Computed values

Within r2SCAN+rVV10, Fr5BrF4 [C2/m] is found to have a volume of 32.2 Å³/atom.

MnO3Cl [Cmc21] was studied in r2SCAN+rVV10, where its energy of formation equals -0.97 eV/atom.

Within r2SCAN+rVV10, Na5LiBr6 [C2/m] is found to have a theoretical band gap of 5.07 eV.

Within r2SCAN, La2AgInS5 [Cmc21] is found to have an electrons per atom (filled shells, Ag 4d) of 9.9, a band centre from the valence band top (filled shells, Ag 4d) of -3.17 eV, an electrons per atom (filled shells, La 5d) of 1.7, an electrons per atom (filled shells, La 4f) of 0.2, a band centre from the valence band top (filled shells, La 4f) of -1.61 eV and an electrons per atom (filled shells, In 5s) of 0.9.

Within r2SCAN, BaZnAsF [P4/nmm] is found to have a distance to the next valence band of 0.00 eV.

Sc4RhPdGa2 [R-3m] was studied in r2SCAN, where its reflectance (450 nm) equals 36 %, its reflectance (550 nm) equals 32 %, its reflectance (633 nm) equals 34 % and its reflectance (650 nm) equals 37 %.

FrScCr2O8 [P-3] was studied in r2SCAN+U, where its energy above hull equals 0.0 meV/atom, its density equals 3.72 g/cm³ and its formation energy with spin-orbit coupling equals -2.302 eV/atom.

Within r2SCAN+rVV10, rock-salt ScBi [Fm-3m] is found to have a colour CIELAB (L*) of 74, a colour CIELAB (a*) of 1, a colour CIELAB (b*) of -1 and a colour CIELAB (C*) of 1.